Simulation summary

Q: What does r2SCAN+rVV10 with HSE06 band edges give for P6222 TaGe2(10-10) on Amm2 BaTiO3(010) (remark: this method failed a lab check: a barrier's change between two metals on one substrate)?
A: The ΦBn is 0.16 eV and the ΦBp is 3.36 eV.

Q: What does r2SCAN+rVV10 with HSE06 band edges give for I4_1/amd Sn (110) on top of Pnma BaBr2 (001) (remark: this method failed a lab check: a barrier's change between two metals on one substrate)?
A: The ΦBn is 2.73 eV and the ΦBp is 2.46 eV.